r2SCAN meta-GGA predicts that LiLaSn₂(100) (Cmcm) (d_slab = 11.3 Å) has a work function of 3.3 eV.